Crystal	System	Method	Remark	Result
zircon-type HfO$_{4}$Si	complex formed by a vacant Si site and F substituting for O, net charge -3 e	r2SCAN	such values missed their lab check	O 1s initial-state CLS (binding-energy scale, perfect-crystal reference) of one atom at a distance of 2.0 Å from the defect centre -2.59 eV; mean initial-state O 1s binding energy shift of 2 atoms at 2.2 Å from the defect centre, relative to the pristine crystal -2.75 eV; mean initial-state O 1s binding energy shift of 2 atoms at 3.0 Å from the defect centre, relative to the pristine crystal -0.84 eV; mean initial-state O 1s binding energy shift of 2 atoms at 3.1 Å from the defect centre, relative to the pristine crystal -0.72 eV; O 1s initial-state CLS (binding-energy scale, perfect-crystal reference) of one atom at a distance of 3.2 Å from the defect centre -0.99 eV; Si 2p initial-state CLS (binding-energy scale, perfect-crystal reference) of one atom at a distance of 3.3 Å from the defect centre -0.76 eV
uncharged 180° domain wall in a CuInP2S6-type monolayer of CuScP2Se6	started between two rows of mobile ions, two walls per 2 cells	r²SCAN+rVV10	not checked against measurements; the wall may be at a saddle, and functionals differ widely	domain wall energy (negative if stripe domains are favored) -9.86 meV/Å; maximum polar displacement between domain walls normalized to the single-domain value 1.09